| Compound | Method | Remark | Distance to the nearest Au atom (at the easiest hop's saddle) [Å] | Height above the clean surface's outermost atom (at the easiest hop's saddle) [Å] | Bader charge (at the easiest hop's saddle) [e] | Magnitude of its Hirshfeld spin moment (at the easiest hop's saddle) [μB] |
|---|---|---|---|---|---|---|
| Ir/Au(111) (single adatom, 3% biaxial tensile strain) | r2SCAN+rVV10 | functionals disagree on its spin | 2.52 | 1.58 | 0.03 | 1.39 |